Relaxed structures from a DFT study of AlH(CH3)2 adsorbed on Al-terminated RuAl(100) precovered with 2.5 Me-amd per nm²

They can include metastable forms and reference structures, such as a clean host or a free molecule. Learned potentials proposed many of the starting structures, and made any amorphous part.

A slab (Al73C18H43N8Ru54), relaxed in rev-vdW-DF2 with the first 72 atoms held:
196
Lattice="12.6974 0 0 0 12.6974 0 0 0 30" pbc="T T F"
Al 0 0 6
Al 4.233 0 6
Al 8.465 0 6
Al 2.116 2.116 6
Al 6.349 2.116 6
Al 10.581 2.116 6
Al 0 4.233 6
Al 4.233 4.233 6
Al 8.465 4.233 6
Al 2.116 6.349 6
Al 6.349 6.349 6
Al 10.581 6.349 6
Al 0 8.465 6
Al 4.233 8.465 6
Al 8.465 8.465 6
Al 2.116 10.581 6
Al 6.349 10.581 6
Al 10.581 10.581 6
Ru 2.116 0 7.496
Ru 6.349 0 7.496
Ru 10.581 0 7.496
Ru 0 2.116 7.496
Ru 4.233 2.116 7.496
Ru 8.465 2.116 7.496
Ru 2.116 4.233 7.496
Ru 6.349 4.233 7.496
Ru 10.581 4.233 7.496
Ru 0 6.349 7.496
Ru 4.233 6.349 7.496
Ru 8.465 6.349 7.496
Ru 2.116 8.465 7.496
Ru 6.349 8.465 7.496
Ru 10.581 8.465 7.496
Ru 0 10.581 7.496
Ru 4.233 10.581 7.496
Ru 8.465 10.581 7.496
Al 0 0 8.993
Al 4.233 0 8.993
Al 8.465 0 8.993
Al 2.116 2.116 8.993
Al 6.349 2.116 8.993
Al 10.581 2.116 8.993
Al 0 4.233 8.993
Al 4.233 4.233 8.993
Al 8.465 4.233 8.993
Al 2.116 6.349 8.993
Al 6.349 6.349 8.993
Al 10.581 6.349 8.993
Al 0 8.465 8.993
Al 4.233 8.465 8.993
Al 8.465 8.465 8.993
Al 2.116 10.581 8.993
Al 6.349 10.581 8.993
Al 10.581 10.581 8.993
Ru 2.116 0 10.489
Ru 6.349 0 10.489
Ru 10.581 0 10.489
Ru 0 2.116 10.489
Ru 4.233 2.116 10.489
Ru 8.465 2.116 10.489
Ru 2.116 4.233 10.489
Ru 6.349 4.233 10.489
Ru 10.581 4.233 10.489
Ru 0 6.349 10.489
Ru 4.233 6.349 10.489
Ru 8.465 6.349 10.489
Ru 2.116 8.465 10.489
Ru 6.349 8.465 10.489
Ru 10.581 8.465 10.489
Ru 0 10.581 10.489
Ru 4.233 10.581 10.489
Ru 8.465 10.581 10.489
Al 8.457 0.003 11.945
Al 6.345 2.121 11.944
Al 6.34 10.575 11.949
Al 0.008 12.687 11.945
Al 2.124 2.131 11.965
Al 10.583 2.138 11.97
Al 4.23 4.213 11.96
Al 8.485 4.249 11.998
Al 12.679 4.236 11.964
Al 10.58 6.322 12
Al 2.117 6.372 11.97
Al 6.356 6.356 11.958
Al 4.242 8.447 11.982
Al 0.004 8.468 11.955
Al 8.458 8.451 11.97
Al 2.108 10.6 11.981
Al 10.591 10.574 11.954
Al 4.224 12.68 11.967
Ru 2.142 0.029 13.518
Ru 0.031 2.116 13.481
Ru 4.208 2.084 13.526
Ru 8.462 2.126 13.51
Ru 6.302 4.233 13.505
Ru 2.16 4.268 13.51
Ru 4.207 6.314 13.52
Ru 0.021 6.35 13.505
Ru 2.138 8.505 13.519
Ru 6.356 8.47 13.532
Ru 10.565 8.492 13.497
Ru 4.211 10.55 13.525
Ru 8.473 10.566 13.492
Ru 12.693 10.585 13.547
Ru 10.571 12.65 13.494
Ru 6.312 12.695 13.488
Ru 8.484 6.369 13.559
Ru 10.57 4.234 13.832
Al 0.025 0.008 14.708
Al 10.609 1.989 14.745
Al 6.324 2.108 14.714
Al 0.117 4.228 14.734
Al 6.333 6.358 14.714
Al 0.005 8.462 14.724
Al 6.349 10.59 14.72
Al 8.431 12.688 14.724
Al 2.141 2.162 14.921
Al 8.315 4.245 14.866
Al 2.142 6.425 14.936
Al 10.621 6.503 14.89
Al 4.223 8.41 14.919
Al 8.495 8.504 14.949
Al 10.546 10.549 14.935
Al 2.135 10.643 14.935
Al 4.204 12.637 14.936
Al 4.198 4.17 14.953
Al 10.394 4.408 16.444
H 10.579 6.154 16.63
N 2.234 2.388 16.876
N 4.017 3.912 16.91
H 7.402 4.154 16.856
N 2.238 6.757 16.89
N 4.109 8.163 16.873
N 8.796 8.663 16.911
N 10.201 10.544 16.882
N 2.264 10.922 16.892
N 4.134 12.339 16.895
H 5.724 0.992 17.047
H 0.351 1.504 17.011
H 0.609 5.47 17.018
H 7.909 6.782 17.035
H 6.02 8.988 17.002
H 0.344 10.107 17
H 11.386 12.262 17.011
H 5.389 5.475 17.112
C 8.452 4.073 17.187
C 3.151 3.102 17.543
C 3.141 7.511 17.533
C 9.462 9.639 17.545
C 3.225 11.594 17.546
C 1.256 1.608 17.632
H 8.558 3.044 17.57
C 10.697 11.688 17.647
C 5.182 0.28 17.689
C 4.92 4.701 17.742
C 1.198 6.114 17.683
C 8.32 7.538 17.719
C 5.151 8.816 17.656
C 1.181 10.333 17.679
H 1.62 0.592 17.851
H 9.883 12.382 17.934
H 8.524 4.773 18.037
H 4.837 9.796 18.049
C 11.337 3.718 18.066
H 12.43 3.804 18.057
H 0.482 6.834 18.126
H 5.934 12.252 18.058
H 11.092 2.656 18.243
H 5.731 4.098 18.188
H 1.47 9.389 18.169
H 9.144 7.058 18.274
H 7.526 7.811 18.431
H 0.796 11.022 18.45
H 1.6 5.478 18.491
H 5.492 8.196 18.501
H 4.79 0.843 18.55
H 0.938 2.09 18.566
H 4.397 5.224 18.556
H 11.241 11.397 18.559
H 10.964 4.29 18.935
C 3.07 7.623 19.046
C 3.223 3.001 19.055
C 9.382 9.754 19.053
C 3.282 11.532 19.063
H 9.082 10.772 19.34
H 2.832 2.044 19.415
H 4.255 3.099 19.41
H 2.039 7.554 19.408
H 3.495 8.568 19.399
H 4.317 11.484 19.422
H 2.633 3.798 19.539
H 3.637 6.812 19.534
H 8.668 9.054 19.492
H 10.366 9.569 19.515
H 2.745 10.664 19.456
H 2.829 12.431 19.515

A slab (Al73C18H43N8Ru54), relaxed in rev-vdW-DF2 with the first 72 atoms held:
196
Lattice="12.6974 0 0 0 12.6974 0 0 0 30" pbc="T T F"
Al 0 0 6
Al 4.233 0 6
Al 8.465 0 6
Al 2.116 2.116 6
Al 6.349 2.116 6
Al 10.581 2.116 6
Al 0 4.233 6
Al 4.233 4.233 6
Al 8.465 4.233 6
Al 2.116 6.349 6
Al 6.349 6.349 6
Al 10.581 6.349 6
Al 0 8.465 6
Al 4.233 8.465 6
Al 8.465 8.465 6
Al 2.116 10.581 6
Al 6.349 10.581 6
Al 10.581 10.581 6
Ru 2.116 0 7.496
Ru 6.349 0 7.496
Ru 10.581 0 7.496
Ru 0 2.116 7.496
Ru 4.233 2.116 7.496
Ru 8.465 2.116 7.496
Ru 2.116 4.233 7.496
Ru 6.349 4.233 7.496
Ru 10.581 4.233 7.496
Ru 0 6.349 7.496
Ru 4.233 6.349 7.496
Ru 8.465 6.349 7.496
Ru 2.116 8.465 7.496
Ru 6.349 8.465 7.496
Ru 10.581 8.465 7.496
Ru 0 10.581 7.496
Ru 4.233 10.581 7.496
Ru 8.465 10.581 7.496
Al 0 0 8.993
Al 4.233 0 8.993
Al 8.465 0 8.993
Al 2.116 2.116 8.993
Al 6.349 2.116 8.993
Al 10.581 2.116 8.993
Al 0 4.233 8.993
Al 4.233 4.233 8.993
Al 8.465 4.233 8.993
Al 2.116 6.349 8.993
Al 6.349 6.349 8.993
Al 10.581 6.349 8.993
Al 0 8.465 8.993
Al 4.233 8.465 8.993
Al 8.465 8.465 8.993
Al 2.116 10.581 8.993
Al 6.349 10.581 8.993
Al 10.581 10.581 8.993
Ru 2.116 0 10.489
Ru 6.349 0 10.489
Ru 10.581 0 10.489
Ru 0 2.116 10.489
Ru 4.233 2.116 10.489
Ru 8.465 2.116 10.489
Ru 2.116 4.233 10.489
Ru 6.349 4.233 10.489
Ru 10.581 4.233 10.489
Ru 0 6.349 10.489
Ru 4.233 6.349 10.489
Ru 8.465 6.349 10.489
Ru 2.116 8.465 10.489
Ru 6.349 8.465 10.489
Ru 10.581 8.465 10.489
Ru 0 10.581 10.489
Ru 4.233 10.581 10.489
Ru 8.465 10.581 10.489
Al 8.463 0.001 11.94
Al 8.469 4.245 11.947
Al 8.464 8.458 11.946
Al 0.007 0.021 11.978
Al 2.115 2.115 11.962
Al 6.345 2.113 11.952
Al 10.596 2.098 11.963
Al 4.224 4.226 11.958
Al 0.013 4.252 11.986
Al 2.106 6.339 11.951
Al 10.575 6.326 11.98
Al 6.359 6.353 11.962
Al 4.228 8.491 11.97
Al 12.692 8.481 11.963
Al 2.134 10.59 11.973
Al 6.323 10.574 11.991
Al 10.59 10.564 11.956
Al 4.222 12.685 11.999
Ru 2.102 0.005 13.537
Ru 8.503 2.118 13.469
Ru 12.673 2.15 13.524
Ru 4.242 2.165 13.54
Ru 10.599 4.195 13.518
Ru 6.336 4.258 13.506
Ru 4.246 6.312 13.482
Ru 8.459 6.347 13.533
Ru 12.675 6.382 13.525
Ru 6.343 8.445 13.514
Ru 10.605 8.428 13.509
Ru 2.077 8.468 13.488
Ru 8.509 10.583 13.477
Ru 12.652 10.615 13.52
Ru 6.337 12.683 13.514
Ru 10.6 12.664 13.52
Ru 2.127 4.236 13.556
Ru 4.249 10.6 13.844
Al 8.469 0.011 14.708
Al 2.089 2.118 14.736
Al 6.4 2.126 14.713
Al 8.464 4.227 14.711
Al 2.111 6.358 14.725
Al 4.198 8.35 14.733
Al 8.488 8.469 14.701
Al 2 10.572 14.749
Al 4.227 0.147 14.884
Al 12.659 0.067 14.94
Al 10.6 2.06 14.927
Al 12.674 4.294 14.925
Al 6.326 6.343 14.943
Al 10.593 6.282 14.922
Al 12.653 8.514 14.935
Al 10.593 10.518 14.934
Al 6.535 10.551 14.868
Al 4.281 4.275 14.972
Al 4.489 10.746 16.443
H 6.246 10.546 16.601
N 12.478 0.314 16.898
H 4.702 0.988 16.861
N 10.624 1.748 16.882
N 4.616 4.433 16.93
N 12.505 4.524 16.877
N 10.654 5.948 16.873
N 5.993 6.335 16.899
N 12.476 8.733 16.892
N 10.642 10.197 16.884
H 9.096 3.166 17.045
H 1.695 3.694 16.993
H 9.132 7.357 17.042
H 6.812 8.26 16.952
H 1.626 12.064 17.031
H 3.53 2.662 17.138
H 1.617 7.762 17.053
H 9.155 11.659 17.059
C 4.486 12.675 17.241
C 11.501 0.971 17.538
C 11.522 5.164 17.523
C 11.501 9.394 17.534
C 5.309 5.394 17.564
C 9.578 6.551 17.644
C 9.549 2.367 17.654
C 0.854 3.897 17.669
C 6.442 7.505 17.662
C 0.75 7.99 17.693
C 9.592 10.849 17.665
C 0.797 12.338 17.7
C 4.117 3.344 17.767
H 3.601 0.071 17.889
H 8.736 1.654 17.893
H 8.765 5.83 17.858
H 3.616 8.674 17.879
H 8.759 10.163 17.915
H 5.364 12.461 17.879
C 3.736 9.76 18.01
H 0.549 2.933 18.117
H 0.35 7.027 18.053
H 4.936 2.749 18.209
H 5.622 7.973 18.223
H 0.431 11.405 18.165
H 2.741 10.167 18.257
H 7.256 7.278 18.369
H 1.221 0.289 18.488
H 1.235 4.557 18.47
H 1.132 8.566 18.55
H 9.897 2.825 18.591
H 3.467 3.688 18.588
H 9.915 6.994 18.593
H 9.965 11.298 18.597
H 4.384 9.931 18.888
C 11.381 0.841 19.046
C 11.393 5.003 19.027
C 11.357 9.238 19.037
C 5.307 5.392 19.079
H 10.34 4.956 19.331
H 10.302 9.227 19.333
H 10.33 0.798 19.357
H 11.89 4.094 19.379
H 11.821 8.314 19.395
H 11.883 12.641 19.418
H 5.611 4.406 19.46
H 4.293 5.585 19.468
H 5.979 6.14 19.502
H 11.835 1.707 19.558
H 11.846 5.854 19.564
H 11.837 10.075 19.573

A slab (Al73C18H43N8Ru54), relaxed in rev-vdW-DF2 with the first 72 atoms held:
196
Lattice="12.6974 0 0 0 12.6974 0 0 0 30" pbc="T T F"
Al 0 0 6
Al 4.233 0 6
Al 8.465 0 6
Al 2.116 2.116 6
Al 6.349 2.116 6
Al 10.581 2.116 6
Al 0 4.233 6
Al 4.233 4.233 6
Al 8.465 4.233 6
Al 2.116 6.349 6
Al 6.349 6.349 6
Al 10.581 6.349 6
Al 0 8.465 6
Al 4.233 8.465 6
Al 8.465 8.465 6
Al 2.116 10.581 6
Al 6.349 10.581 6
Al 10.581 10.581 6
Ru 2.116 0 7.496
Ru 6.349 0 7.496
Ru 10.581 0 7.496
Ru 0 2.116 7.496
Ru 4.233 2.116 7.496
Ru 8.465 2.116 7.496
Ru 2.116 4.233 7.496
Ru 6.349 4.233 7.496
Ru 10.581 4.233 7.496
Ru 0 6.349 7.496
Ru 4.233 6.349 7.496
Ru 8.465 6.349 7.496
Ru 2.116 8.465 7.496
Ru 6.349 8.465 7.496
Ru 10.581 8.465 7.496
Ru 0 10.581 7.496
Ru 4.233 10.581 7.496
Ru 8.465 10.581 7.496
Al 0 0 8.993
Al 4.233 0 8.993
Al 8.465 0 8.993
Al 2.116 2.116 8.993
Al 6.349 2.116 8.993
Al 10.581 2.116 8.993
Al 0 4.233 8.993
Al 4.233 4.233 8.993
Al 8.465 4.233 8.993
Al 2.116 6.349 8.993
Al 6.349 6.349 8.993
Al 10.581 6.349 8.993
Al 0 8.465 8.993
Al 4.233 8.465 8.993
Al 8.465 8.465 8.993
Al 2.116 10.581 8.993
Al 6.349 10.581 8.993
Al 10.581 10.581 8.993
Ru 2.116 0 10.489
Ru 6.349 0 10.489
Ru 10.581 0 10.489
Ru 0 2.116 10.489
Ru 4.233 2.116 10.489
Ru 8.465 2.116 10.489
Ru 2.116 4.233 10.489
Ru 6.349 4.233 10.489
Ru 10.581 4.233 10.489
Ru 0 6.349 10.489
Ru 4.233 6.349 10.489
Ru 8.465 6.349 10.489
Ru 2.116 8.465 10.489
Ru 6.349 8.465 10.489
Ru 10.581 8.465 10.489
Ru 0 10.581 10.489
Ru 4.233 10.581 10.489
Ru 8.465 10.581 10.489
Al 6.338 2.098 11.938
Al 8.455 12.685 11.935
Al 0.009 0.006 11.963
Al 4.219 0.004 11.962
Al 2.108 2.11 11.959
Al 10.599 2.145 11.961
Al 4.221 4.247 11.954
Al 8.493 4.24 11.952
Al 12.683 4.24 12.012
Al 2.106 6.346 11.963
Al 10.584 6.33 12.001
Al 6.345 6.355 11.956
Al 0.013 8.461 11.982
Al 4.246 8.469 11.966
Al 8.48 8.47 11.959
Al 2.114 10.591 11.969
Al 6.345 10.567 11.981
Al 10.572 10.558 11.962
Ru 10.591 12.656 13.45
Ru -0.001 2.097 13.548
Ru 8.46 2.113 13.454
Ru 4.235 2.151 13.514
Ru 2.16 4.231 13.535
Ru 6.316 4.234 13.461
Ru 8.446 6.344 13.492
Ru 4.262 6.369 13.526
Ru 6.339 8.442 13.522
Ru 2.153 8.493 13.493
Ru 4.223 10.57 13.517
Ru 8.45 10.587 13.535
Ru 12.695 10.587 13.508
Ru 2.064 12.674 13.549
Ru 6.348 12.665 13.523
Ru 12.68 6.383 13.564
Ru 10.635 8.493 13.554
Ru 10.594 4.232 13.821
Al 4.213 0.01 14.707
Al 8.487 0.008 14.721
Al 10.56 1.983 14.735
Al 2.123 2.093 14.745
Al 6.355 2.108 14.729
Al 8.346 4.225 14.723
Al 2.135 6.386 14.709
Al 8.464 8.463 14.705
Al 0.142 4.25 14.863
Al 4.279 4.29 14.936
Al 6.338 6.311 14.924
Al 10.527 6.486 14.889
Al 4.274 8.494 14.938
Al 6.307 10.524 14.937
Al 2.103 10.566 14.905
Al 10.599 10.594 14.902
Al 0.105 8.534 14.97
Al 12.618 12.633 14.97
Al 10.73 4.388 16.441
H 10.427 6.11 16.626
N 10.607 10.799 16.844
N 4.609 4.331 16.881
N 6.323 5.936 16.87
N 4.543 8.631 16.901
N 0.439 8.758 16.923
N 6.055 10.428 16.9
N 1.958 10.534 16.852
N 12.117 12.586 16.922
H 0.847 4.947 17.021
H 3.5 6.824 17.018
H 3.693 11.675 17.01
H 2.885 3.181 17.119
H 12.208 6.916 17.146
H 7.455 7.672 17.111
H 9.959 8.83 17.069
H 7.399 12.024 17.06
H 0.788 1.436 17.192
C 12.639 4.389 17.315
C 5.6 4.998 17.499
C 1.136 9.731 17.532
C 11.194 11.802 17.506
H 8.478 3.713 17.631
C 5.267 9.549 17.552
C 9.842 9.798 17.584
H 8.762 10.023 17.613
C 2.764 11.505 17.581
H 0.266 3.406 17.667
C 3.79 3.434 17.694
C 7.243 6.746 17.67
C 3.801 7.647 17.686
C 6.666 11.496 17.69
H 2.265 12.481 17.686
C 12.687 0.936 17.761
H 9.667 2.434 17.827
C 9.552 3.532 17.82
C 12.588 7.717 17.785
H 4.299 2.48 17.934
H 8.211 6.246 17.855
H 11.95 1.709 18.037
H 5.927 12.255 18.015
H 2.883 8.071 18.125
H 12.268 4.936 18.203
H 0.661 7.277 18.448
H 11.746 8.049 18.417
H 4.403 7.197 18.49
H 3.454 3.902 18.635
H 6.808 7.044 18.638
H 10.203 9.658 18.615
H 7.198 11.131 18.584
H 3.061 11.152 18.578
H 0.43 0.546 18.696
H 9.782 3.903 18.835
C 5.91 4.66 18.943
C 10.757 12.12 18.922
H 10.591 0.504 19.026
C 0.987 9.913 19.032
H 5.779 3.586 19.122
C 5.227 9.613 19.067
H 6.941 4.92 19.204
H 9.821 11.615 19.178
H 1.074 10.971 19.306
H 0.014 9.548 19.376
H 5.159 10.65 19.417
H 4.381 9.061 19.486
H 6.153 9.191 19.495
H 5.237 5.191 19.638
H 1.758 9.361 19.596
H 11.516 11.841 19.671

A slab (Al73C18H43N8Ru54), relaxed in rev-vdW-DF2 with the first 72 atoms held:
196
Lattice="12.6974 0 0 0 12.6974 0 0 0 30" pbc="T T F"
Al 0 0 6
Al 4.233 0 6
Al 8.465 0 6
Al 2.116 2.116 6
Al 6.349 2.116 6
Al 10.581 2.116 6
Al 0 4.233 6
Al 4.233 4.233 6
Al 8.465 4.233 6
Al 2.116 6.349 6
Al 6.349 6.349 6
Al 10.581 6.349 6
Al 0 8.465 6
Al 4.233 8.465 6
Al 8.465 8.465 6
Al 2.116 10.581 6
Al 6.349 10.581 6
Al 10.581 10.581 6
Ru 2.116 0 7.496
Ru 6.349 0 7.496
Ru 10.581 0 7.496
Ru 0 2.116 7.496
Ru 4.233 2.116 7.496
Ru 8.465 2.116 7.496
Ru 2.116 4.233 7.496
Ru 6.349 4.233 7.496
Ru 10.581 4.233 7.496
Ru 0 6.349 7.496
Ru 4.233 6.349 7.496
Ru 8.465 6.349 7.496
Ru 2.116 8.465 7.496
Ru 6.349 8.465 7.496
Ru 10.581 8.465 7.496
Ru 0 10.581 7.496
Ru 4.233 10.581 7.496
Ru 8.465 10.581 7.496
Al 0 0 8.993
Al 4.233 0 8.993
Al 8.465 0 8.993
Al 2.116 2.116 8.993
Al 6.349 2.116 8.993
Al 10.581 2.116 8.993
Al 0 4.233 8.993
Al 4.233 4.233 8.993
Al 8.465 4.233 8.993
Al 2.116 6.349 8.993
Al 6.349 6.349 8.993
Al 10.581 6.349 8.993
Al 0 8.465 8.993
Al 4.233 8.465 8.993
Al 8.465 8.465 8.993
Al 2.116 10.581 8.993
Al 6.349 10.581 8.993
Al 10.581 10.581 8.993
Ru 2.116 0 10.489
Ru 6.349 0 10.489
Ru 10.581 0 10.489
Ru 0 2.116 10.489
Ru 4.233 2.116 10.489
Ru 8.465 2.116 10.489
Ru 2.116 4.233 10.489
Ru 6.349 4.233 10.489
Ru 10.581 4.233 10.489
Ru 0 6.349 10.489
Ru 4.233 6.349 10.489
Ru 8.465 6.349 10.489
Ru 2.116 8.465 10.489
Ru 6.349 8.465 10.489
Ru 10.581 8.465 10.489
Ru 0 10.581 10.489
Ru 4.233 10.581 10.489
Ru 8.465 10.581 10.489
Al 6.348 2.117 11.948
Al 0.009 12.692 11.944
Al 4.227 12.69 11.947
Al 8.466 12.696 11.941
Al 2.112 2.108 11.954
Al 10.584 2.14 11.972
Al 4.24 4.244 11.956
Al 8.481 4.243 11.993
Al 12.672 4.248 11.973
Al 6.344 6.349 11.959
Al 10.574 6.329 11.992
Al 2.114 6.361 11.958
Al 0.023 8.466 11.973
Al 4.25 8.452 11.984
Al 8.486 8.463 11.978
Al 2.099 10.586 11.98
Al 6.331 10.572 11.964
Al 10.563 10.571 11.958
Ru 2.116 0.005 13.523
Ru 0.022 2.122 13.5
Ru 4.206 2.129 13.492
Ru 8.459 2.124 13.506
Ru 2.154 4.22 13.48
Ru 6.302 4.223 13.535
Ru 8.466 6.368 13.521
Ru 12.681 6.394 13.524
Ru 2.157 8.49 13.527
Ru 6.381 8.489 13.512
Ru 10.62 8.504 13.518
Ru 4.204 10.56 13.521
Ru 8.432 10.569 13.523
Ru 12.666 10.559 13.521
Ru 10.579 12.648 13.483
Ru 6.35 12.661 13.485
Ru 4.229 6.339 13.559
Ru 10.574 4.236 13.828
Al 4.24 0.001 14.708
Al 6.319 2.074 14.722
Al 0.12 4.261 14.743
Al 2.1 6.352 14.724
Al 6.355 6.377 14.725
Al 0.006 12.68 14.709
Al 8.465 12.691 14.724
Al 10.598 1.99 14.754
Al 2.131 2.132 14.914
Al 8.333 4.242 14.851
Al 10.561 6.515 14.862
Al 4.299 8.483 14.939
Al 8.515 8.505 14.929
Al 10.524 10.547 14.938
Al 2.072 10.586 14.916
Al 6.293 10.553 14.929
Al 4.187 4.186 14.966
Al 0.086 8.517 14.964
Al 10.437 4.474 16.458
H 10.393 6.218 16.559
N 2.197 2.37 16.861
N 4.043 3.819 16.922
H 7.557 3.908 16.868
N 4.602 8.602 16.9
N 8.793 8.628 16.888
N 0.457 8.66 16.919
N 1.852 10.539 16.874
N 6.028 10.467 16.884
N 10.255 10.462 16.89
H 0.191 1.812 16.979
H 12.455 6.704 17.044
H 7.851 6.774 16.983
H 3.369 6.919 17.045
H 2.851 12.373 16.99
H 6.919 12.353 16.971
H 11.707 11.955 17.056
H 5.644 5.139 17.167
C 8.586 4.001 17.257
C 3.165 3.009 17.535
C 5.346 9.516 17.544
C 9.5 9.561 17.54
C 1.084 1.8 17.624
C 1.143 9.625 17.551
C 2.681 11.482 17.615
H 8.81 2.999 17.666
C 12.642 7.548 17.719
C 3.897 7.616 17.714
C 8.175 7.566 17.677
C 10.939 11.478 17.685
C 6.62 11.552 17.665
C 5.097 4.389 17.758
H 3.668 11.054 17.84
H 1.256 0.757 17.927
H 12.657 4.37 17.948
H 10.257 12.282 18.024
H 5.832 3.633 18.088
C 11.577 4.199 18.081
H 8.51 4.717 18.094
H 11.682 7.774 18.219
H 7.286 7.905 18.234
H 7.522 11.243 18.221
H 4.581 7.01 18.329
H 8.882 7.098 18.383
H 3.15 8.072 18.383
H 5.905 12 18.379
H 0.841 2.39 18.517
H 11.444 3.197 18.518
H 0.667 7.199 18.476
H 11.451 11.061 18.565
H 2.234 11.822 18.561
H 4.703 4.892 18.656
H 11.218 4.933 18.825
C 3.294 2.79 19.029
C 5.397 9.479 19.062
C 9.459 9.603 19.057
C 1.106 9.712 19.067
H 4.348 2.654 19.305
H 2.743 1.902 19.354
H 5.444 8.448 19.433
H 9.434 10.637 19.425
H 0.816 10.727 19.376
H 0.389 9.014 19.506
H 8.585 9.08 19.457
H 10.356 9.129 19.489
H 2.091 9.518 19.518
H 4.493 9.932 19.502
H 6.262 10.022 19.456
H 2.917 3.654 19.602

A slab (Al73C18H43N8Ru54), relaxed in rev-vdW-DF2 with the first 72 atoms held:
196
Lattice="12.6974 0 0 0 12.6974 0 0 0 30" pbc="T T F"
Al 0 0 6
Al 4.233 0 6
Al 8.465 0 6
Al 2.116 2.116 6
Al 6.349 2.116 6
Al 10.581 2.116 6
Al 0 4.233 6
Al 4.233 4.233 6
Al 8.465 4.233 6
Al 2.116 6.349 6
Al 6.349 6.349 6
Al 10.581 6.349 6
Al 0 8.465 6
Al 4.233 8.465 6
Al 8.465 8.465 6
Al 2.116 10.581 6
Al 6.349 10.581 6
Al 10.581 10.581 6
Ru 2.116 0 7.496
Ru 6.349 0 7.496
Ru 10.581 0 7.496
Ru 0 2.116 7.496
Ru 4.233 2.116 7.496
Ru 8.465 2.116 7.496
Ru 2.116 4.233 7.496
Ru 6.349 4.233 7.496
Ru 10.581 4.233 7.496
Ru 0 6.349 7.496
Ru 4.233 6.349 7.496
Ru 8.465 6.349 7.496
Ru 2.116 8.465 7.496
Ru 6.349 8.465 7.496
Ru 10.581 8.465 7.496
Ru 0 10.581 7.496
Ru 4.233 10.581 7.496
Ru 8.465 10.581 7.496
Al 0 0 8.993
Al 4.233 0 8.993
Al 8.465 0 8.993
Al 2.116 2.116 8.993
Al 6.349 2.116 8.993
Al 10.581 2.116 8.993
Al 0 4.233 8.993
Al 4.233 4.233 8.993
Al 8.465 4.233 8.993
Al 2.116 6.349 8.993
Al 6.349 6.349 8.993
Al 10.581 6.349 8.993
Al 0 8.465 8.993
Al 4.233 8.465 8.993
Al 8.465 8.465 8.993
Al 2.116 10.581 8.993
Al 6.349 10.581 8.993
Al 10.581 10.581 8.993
Ru 2.116 0 10.489
Ru 6.349 0 10.489
Ru 10.581 0 10.489
Ru 0 2.116 10.489
Ru 4.233 2.116 10.489
Ru 8.465 2.116 10.489
Ru 2.116 4.233 10.489
Ru 6.349 4.233 10.489
Ru 10.581 4.233 10.489
Ru 0 6.349 10.489
Ru 4.233 6.349 10.489
Ru 8.465 6.349 10.489
Ru 2.116 8.465 10.489
Ru 6.349 8.465 10.489
Ru 10.581 8.465 10.489
Ru 0 10.581 10.489
Ru 4.233 10.581 10.489
Ru 8.465 10.581 10.489
Al 2.116 2.115 11.949
Al 8.464 8.466 11.943
Al 8.463 0.01 11.957
Al 6.362 2.103 11.982
Al 10.569 2.127 11.982
Al 4.229 4.243 11.96
Al 8.467 4.221 11.955
Al 12.689 4.232 11.964
Al 6.349 6.338 11.957
Al 10.591 6.346 11.962
Al 2.114 6.359 11.959
Al 0.017 8.453 11.983
Al 4.217 8.479 11.984
Al 2.119 10.572 11.962
Al 6.336 10.584 11.965
Al 10.58 10.594 11.959
Al 0.004 12.686 11.963
Al 4.241 12.695 11.967
Ru 2.15 0.004 13.516
Ru 10.588 0.031 13.54
Ru 4.245 2.109 13.504
Ru 12.684 2.124 13.505
Ru 2.082 4.229 13.508
Ru 6.343 4.204 13.533
Ru 10.601 4.252 13.531
Ru 12.677 6.325 13.534
Ru 4.238 6.38 13.536
Ru 8.496 6.353 13.497
Ru 6.335 8.473 13.497
Ru 10.594 8.457 13.494
Ru 4.251 10.603 13.546
Ru 8.433 10.578 13.502
Ru 12.692 10.55 13.54
Ru 6.331 12.676 13.537
Ru 8.468 2.116 13.562
Ru 2.117 8.465 13.574
Al 0.024 0 14.746
Al 2.115 2.119 14.741
Al 4.207 4.234 14.739
Al 8.484 4.243 14.721
Al 2.098 6.339 14.731
Al 6.376 6.35 14.735
Al 8.465 8.464 14.726
Al 2.13 10.589 14.74
Al 10.555 10.579 14.739
Al 8.448 12.688 14.729
Al 4.274 0.04 14.945
Al 6.328 2.064 14.927
Al 10.608 2.175 14.944
Al 12.659 4.199 14.945
Al 10.609 6.379 14.931
Al 12.665 8.401 14.936
Al 4.263 8.521 14.945
Al 6.317 10.547 14.94
N 4.439 0.301 16.915
N 6.082 1.978 16.892
N 10.859 2.292 16.901
N 12.512 3.962 16.903
N 10.673 6.679 16.881
N 12.373 8.296 16.886
N 4.584 8.577 16.903
N 6.238 10.244 16.895
H 9.232 0.997 17.085
H 7.706 3.277 17.06
H 9.553 4.938 17.12
H 0.946 5.707 17.07
H 2.927 7.332 17.144
H 1.421 9.413 17.128
H 3.341 11.234 17.114
H 7.314 12.013 17.135
C 5.195 1.22 17.547
C 11.751 3.062 17.545
C 11.403 7.611 17.511
C 5.548 9.278 17.522
C 10.069 1.357 17.703
C 6.857 2.939 17.674
C 0.655 4.852 17.703
C 9.767 5.861 17.682
C 3.841 7.6 17.698
C 0.511 9.174 17.703
C 7.126 11.084 17.697
C 3.647 12.098 17.728
H 6.27 3.838 17.942
H 8.797 6.358 17.881
H 4.404 6.66 17.861
H 0.021 10.134 17.95
H 8.109 10.612 17.891
H 10.652 0.472 18.019
H 1.585 4.364 18.052
H 2.688 12.582 18.07
H 9.631 1.829 18.599
H 7.275 2.503 18.596
H 0.126 5.272 18.575
H 10.209 5.556 18.645
H 0.835 8.691 18.64
H 4.185 11.704 18.604
H 3.527 7.996 18.678
H 6.679 11.375 18.663
C 5.037 1.434 19.036
C 11.896 2.889 19.043
C 11.102 7.93 18.962
C 5.894 8.936 18.958
H 5.796 7.856 19.128
H 0.173 12.249 19.063
H 10.052 7.722 19.201
H 11.296 8.988 19.174
H 6.922 9.224 19.199
H 11.864 1.825 19.307
H 4.991 2.508 19.263
H 4.131 0.975 19.435
H 0.139 3.3 19.417
H 5.897 1.024 19.594
H 11.071 3.387 19.581
H 11.725 7.337 19.654
H 5.224 9.439 19.676
H 2.574 9.952 19.667
Al 1.474 12.272 19.999
H 2.071 2.1 20.215
C 2.321 10.58 20.536
C 1.929 1.26 20.913
H 3.241 10.739 21.12
H 1.637 9.982 21.162
H 2.829 1.185 21.541
H 1.091 1.547 21.573
